(0001)-oriented α-quartz GeO2 surface (P3_221, #154), film thickness 5.8 Å by GGA-PBE => average nearest-neighbor distance ⟨dNN⟩ 1.712 Å, extent of the slab's atomic coordinates along the surface normal 5.104 Å, minimum nearest-neighbour distance 1.640 Å
(11-20)-oriented AsAuTe2 surface (P3m1, #156), film thickness 4.7 Å by GGA-PBEsol => average nearest-neighbor distance ⟨dNN⟩ 2.618 Å, extent of the slab's atomic coordinates along the surface normal 2.814 Å, minimum nearest-neighbour distance 2.599 Å
(100)-oriented AlB2N3 surface (I-4m2, #119), film thickness 8.1 Å by GGA-PBEsol => average nearest-neighbor distance ⟨dNN⟩ 1.588 Å, extent of the slab's atomic coordinates along the surface normal 6.965 Å, minimum nearest-neighbour distance 1.492 Å
(101)-oriented L10 GaMn surface (P4/mmm, #123), film thickness 10.9 Å by GGA-PBE => average nearest-neighbor distance ⟨dNN⟩ 2.634 Å, extent of the slab's atomic coordinates along the surface normal 9.115 Å, minimum nearest-neighbour distance 2.625 Å
BiSbSe3 (Cm, #8), sheet, thickness of 2 layers by PBE+D3(BJ) => average nearest-neighbor distance ⟨dNN⟩ 2.709 Å, thickness excluding van der Waals radii 16.16 Å, average interlayer distance d 9.193 Å
In, (001) film, about 13 Å thick, with titanium in place of the outermost indium by GGA-PBE => average nearest-neighbor distance ⟨dNN⟩ 2.900 Å, thickness excluding van der Waals radii 9.627 Å, first-neighbor distance from a substitutional site to the film's host atoms 2.799 Å
(110)-oriented Cr2In surface (I4/mmm, #139), film thickness 6.4 Å by r²SCAN => average nearest-neighbor distance ⟨dNN⟩ 2.413 Å, extent of the slab's atomic coordinates along the surface normal 5.021 Å, minimum nearest-neighbour distance 2.210 Å
(11-20)-oriented CrCuSe2 surface (R3m, #160), film thickness 7.4 Å by GGA-PBEsol => average nearest-neighbor distance ⟨dNN⟩ 2.368 Å, extent of the slab's atomic coordinates along the surface normal 5.937 Å, minimum nearest-neighbour distance 2.307 Å
(110)-oriented C2NbW surface (P4/mmm, #123), film thickness 8.8 Å by GGA-PBEsol => average nearest-neighbor distance ⟨dNN⟩ 2.126 Å, extent of the slab's atomic coordinates along the surface normal 6.782 Å, minimum nearest-neighbour distance 2.038 Å
Zn6As3BrCl2 (P31m), (10-10) surface, 6.2 Å film by GGA-PBEsol => average nearest-neighbor distance ⟨dNN⟩ 2.361 Å, extent of the slab's atomic coordinates along the surface normal 4.710 Å, minimum nearest-neighbour distance 2.304 Å
rock-salt InN (Fm-3m), (001) surface, 18.6 Å film by r²SCAN => average nearest-neighbor distance ⟨dNN⟩ 2.323 Å, extent of the slab's atomic coordinates along the surface normal 16.31 Å, minimum nearest-neighbour distance 2.311 Å
ErTaO4 (I-4m2), (100) surface, 4.0 Å film by GGA-PBEsol => average nearest-neighbor distance ⟨dNN⟩ 1.955 Å, extent of the slab's atomic coordinates along the surface normal 3.133 Å, minimum nearest-neighbour distance 1.824 Å
(100)-oriented NbO4Ti surface (Cmmm, #65), film thickness 9.9 Å by GGA-PBEsol => average nearest-neighbor distance ⟨dNN⟩ 1.917 Å, extent of the slab's atomic coordinates along the surface normal 9.119 Å, minimum nearest-neighbour distance 1.817 Å
(11-20)-oriented BInP2 surface (R3m, #160), film thickness 5.4 Å by GGA-PBEsol => average nearest-neighbor distance ⟨dNN⟩ 2.071 Å, extent of the slab's atomic coordinates along the surface normal 4.336 Å, minimum nearest-neighbour distance 1.902 Å
wurtzite GaAs (P63mc), (11-20) surface, 6.0 Å film by GGA-PBEsol => average nearest-neighbor distance ⟨dNN⟩ 2.432 Å, extent of the slab's atomic coordinates along the surface normal 4.429 Å, minimum nearest-neighbour distance 2.410 Å
(010)-oriented IrMoO5 surface (Amm2, #38), film thickness 3.9 Å by GGA-PBE => average nearest-neighbor distance ⟨dNN⟩ 1.865 Å, extent of the slab's atomic coordinates along the surface normal 3.286 Å, minimum nearest-neighbour distance 1.791 Å
(100)-oriented NbO5V surface (Pmn2_1, #31), film thickness 7.4 Å by GGA-PBE => average nearest-neighbor distance ⟨dNN⟩ 1.739 Å, extent of the slab's atomic coordinates along the surface normal 6.254 Å, minimum nearest-neighbour distance 1.612 Å
HgZnSSe (P3m1), (11-20) surface, 8.1 Å film by r²SCAN => average nearest-neighbor distance ⟨dNN⟩ 2.373 Å, extent of the slab's atomic coordinates along the surface normal 6.632 Å, minimum nearest-neighbour distance 2.251 Å
(11-20)-oriented B2NP surface (P3m1, #156), film thickness 8.7 Å by GGA-PBE => average nearest-neighbor distance ⟨dNN⟩ 1.633 Å, extent of the slab's atomic coordinates along the surface normal 8.063 Å, minimum nearest-neighbour distance 1.450 Å
3R-NbS2, sheet, thickness of 2 layers by PBE+D3(BJ) => average nearest-neighbor distance ⟨dNN⟩ 2.467 Å, thickness excluding van der Waals radii 9.068 Å, average interlayer distance d 5.931 Å
RuNi (P4/mmm), (110) surface, 10.9 Å film by r²SCAN => average nearest-neighbor distance ⟨dNN⟩ 2.516 Å, extent of the slab's atomic coordinates along the surface normal 8.998 Å, minimum nearest-neighbour distance 2.474 Å
Se4TiZr (P2/m, #10), sheet, 1 ML by PBE+D3(BJ) => average nearest-neighbor distance ⟨dNN⟩ 2.593 Å, thickness excluding van der Waals radii 3.215 Å, a-axis length 3.623 Å, lattice constant b 6.276 Å
(11-20)-oriented Ag2In surface (R-3m, #166), film thickness 7.8 Å by GGA-PBE => average nearest-neighbor distance ⟨dNN⟩ 2.865 Å, extent of the slab's atomic coordinates along the surface normal 6.825 Å, minimum nearest-neighbour distance 2.787 Å
(11-20)-oriented As2GaIn surface (P3m1, #156), film thickness 4.1 Å by r²SCAN => average nearest-neighbor distance ⟨dNN⟩ 2.446 Å, extent of the slab's atomic coordinates along the surface normal 2.772 Å, minimum nearest-neighbour distance 2.397 Å